formula & space group & functional & density [g/cm³] & energy above competing phases [meV/atom] & cohesive energy [eV/atom] & states at Fermi level [per eV per atom] \\
\hline
Ag$_2$Br$_3$ & R$\bar{3}$c & r²SCAN+rVV10 & 5.87 & 20 & 2.51 & 1.24 \\